DFT results

[DFT-PBE] Sc3Ir3Si4 (space group Im-3m): volume per atom = 17.4 Å^3/atom
[DFT-r2SCAN] rhombohedral Ba₈Ta₃V₃O₂₃ (space group R3m, #160): density ρ = 6.59 g/cm3, decomposition energy (negative if stable) = 17 meV atom⁻¹, E_coh per atom = 6.42 eV/atom
[DFT-PBE] Gd7O3N5 (space group Cm): volume per atom = 16.2 Å^3/atom
[r²SCAN+rVV10] Heusler Ni₂VGa: density ρ = 8.43 g/cm3, decomposition energy (negative if stable) = 12 meV atom⁻¹, E_coh per atom = 4.76 eV/atom, Fermi-level density of states = 0.71 per eV per atom